Computed values

| compound | space group | system | method | remark | result |
|---|---|---|---|---|---|
| β-Si3N4 | P63/m | Rh_Si center, net spin moment: 3 μB for charge -2, 2 μB for charge -3, metastable defect configuration for charge -3 | r2SCAN meta-GGA | a lower electronic state was found; one charge is never the lowest (negative U); one vibration describes it poorly; such barriers missed their lab check, and real ones can be far lower | ΔEb for electron capture, q = -2 (classical, from potential energy curves along the configuration coordinate) 0.00 eV |
| wurtzite GaN | P63mc | Pt on Ga's site, net spin 2 μB at charge +1 and 3 μB at charge 0 | DD-r2SCAN | such barriers missed their lab check, and real ones can be far lower | ΔEb for electron capture, q = +1 (classical, from potential energy curves along the configuration coordinate) 1.37 eV; ΔEb for e⁻ capture (Marcus), initial charge state +1 1.72 eV; Marcus barrier height for hole trapping at the defect with charge 0 0.15 eV |
| alpha-quartz SiO2 | P3221 | vacancy of Si, net spin 1 μB at charge -3 and 0 μB at charge -4, in a metastable form at charge -4 | DD-r2SCAN | an unsure charge correction; one vibration describes it poorly; the carrier changes its orbital on the way; such barriers missed their lab check, and real ones can be far lower | ΔEb for electron capture, q = -3 (classical, from potential energy curves along the configuration coordinate) 0.97 eV; ΔEb for e⁻ capture (Marcus), initial charge state -3 0.45 eV |
| diamond cubic Si | Fd-3m | Ti_Si center, total magnetic moment 0 μB for q = 0 and 1 μB for q = -1 | DD-r2SCAN | from an extrapolated curve; such barriers missed their lab check, and real ones can be far lower | ΔEb for electron capture, q = 0 (classical, from potential energy curves along the configuration coordinate) 0.19 eV |
| 4H-SiC | - | Ta_i center, total magnetic moment 1 μB for q = +2 and 0 μB for q = +1 | HISS | from an extrapolated curve; such barriers missed their lab check, and real ones can be far lower | ΔEb for electron capture, q = +2 (classical, from potential energy curves along the configuration coordinate) 1.36 eV; classical barrier to hole trapping by the defect in charge state +1, from configuration-coordinate curves 2.35 eV |
| zinc-blende Si0.5Ge0.5 | - | V_Si center, chemically ordered alloy, total spin moment of 3 μ_B in the -1 charge state and 2 μ_B in the -2 charge state | HSE06 hybrid DFT | the spin is unsure; from an extrapolated curve; such barriers missed their lab check, and real ones can be far lower | classical barrier to hole trapping by the defect in charge state -2, from configuration-coordinate curves 0.68 eV |
| diamond-cubic Ge | - | N_Ge–V_Ge center, total magnetic moment 0 μB for q = -1 and 1 μB for q = -2 | HSE06 hybrid DFT | the spin is unsure; depends on the cell's size; such barriers missed their lab check, and real ones can be far lower | ΔEb for electron capture, q = -1 (classical, from potential energy curves along the configuration coordinate) 0.13 eV; ΔEb for e⁻ capture (Marcus), initial charge state -1 0.19 eV |
| InGaZnO4 | P2/m | N_O center, ordered cations, at the O site with nearest neighbours 2 Ga + 2 Zn (d_avg = 2.03 Å), spin moment 1 μB in the 0 charge state and 0 μB in the -1 charge state | DD-r2SCAN | such barriers missed their lab check, and real ones can be far lower | ΔEb for electron capture, q = 0 (classical, from potential energy curves along the configuration coordinate) 0.00 eV; ΔEb for e⁻ capture (Marcus), initial charge state 0 0.00 eV; classical barrier to hole trapping by the defect in charge state -1, from configuration-coordinate curves 1.23 eV; Marcus barrier height for hole trapping at the defect with charge -1 0.54 eV |
| monoclinic HfO2 | - | F_O–H_i center, O site with Hf coordination number 3 and average bond distance 2.08 Å, supercell moment 0 μB for charge 0, 1 μB for charge -1 | DD-r2SCAN | one charge is never the lowest (negative U); from an extrapolated curve; such barriers missed their lab check, and real ones can be far lower | ΔEb for electron capture, q = 0 (classical, from potential energy curves along the configuration coordinate) 0.07 eV; ΔEb for e⁻ capture (Marcus), initial charge state 0 0.09 eV |
| beta-Ga2O3 | C2/m | Ag on Ga's site, on the Ga site with 6 O neighbours at a mean 2.00 Å, net spin 1 μB at charge +1 and 2 μB at charge 0 | HISS | such barriers missed their lab check, and real ones can be far lower | ΔEb for electron capture, q = +1 (classical, from potential energy curves along the configuration coordinate) 1.49 eV; ΔEb for e⁻ capture (Marcus), initial charge state +1 1.94 eV |
| HfSiO4 | I41/amd | P_Si center, total magnetic moment 1 μB for q = -4 and 0 μB for q = -5 | HSE06 hybrid DFT | it has rearranged away from the named sites; one charge is never the lowest (negative U); an unsure charge correction; one vibration describes it poorly; such barriers missed their lab check, and real ones can be far lower | ΔEb for electron capture, q = -4 (classical, from potential energy curves along the configuration coordinate) 0.52 eV; ΔEb for e⁻ capture (Marcus), initial charge state -4 0.17 eV |
| rock-salt MgO | - | P_O center, total magnetic moment 1 μB for q = 0 and 0 μB for q = -1 | HISS | the carrier changes its orbital on the way; from an extrapolated curve; such barriers missed their lab check, and real ones can be far lower | classical barrier to hole trapping by the defect in charge state -1, from configuration-coordinate curves 1.56 eV |
| ordered Hf0.5Zr0.5O2 | Pc | V_Zr center, net spin moment: 1 μB for charge -3, 0 μB for charge -4, metastable defect configuration for charge -4 | HISS | one charge is never the lowest (negative U); such barriers missed their lab check, and real ones can be far lower | ΔEb for electron capture, q = -3 (classical, from potential energy curves along the configuration coordinate) 0.85 eV; ΔEb for e⁻ capture (Marcus), initial charge state -3 0.76 eV |
| zinc-blende ZnSe | F-43m | Ni on Zn's site, net spin 2 μB at charge 0 and 1 μB at charge -1 | HISS | such barriers missed their lab check, and real ones can be far lower | ΔEb for electron capture, q = 0 (classical, from potential energy curves along the configuration coordinate) 0.58 eV; ΔEb for e⁻ capture (Marcus), initial charge state 0 0.54 eV |
| CuAu-type In0.5Ga0.5As | - | Ir_Ga center, total magnetic moment 1 μB for q = +1 and 2 μB for q = 0 | DD-r2SCAN | the spin is unsure; from an extrapolated curve; such barriers missed their lab check, and real ones can be far lower | classical barrier to hole trapping by the defect in charge state 0, from configuration-coordinate curves 0.18 eV |
| zinc-blende GaAs | F-43m | Ti on Ga's site, net spin 1 μB at charge 0 and 2 μB at charge -1 | r2SCAN meta-GGA | one charge would lose its carrier to a band; such barriers missed their lab check, and real ones can be far lower | ΔEb for electron capture, q = 0 (classical, from potential energy curves along the configuration coordinate) 0.04 eV; ΔEb for e⁻ capture (Marcus), initial charge state 0 0.04 eV |
| B4 ZnO | - | N_O center, total magnetic moment 2 μB for q = +1 and 1 μB for q = 0 | HISS | one charge is never the lowest (negative U); from an extrapolated curve; such barriers missed their lab check, and real ones can be far lower | ΔEb for electron capture, q = +1 (classical, from potential energy curves along the configuration coordinate) 0.31 eV |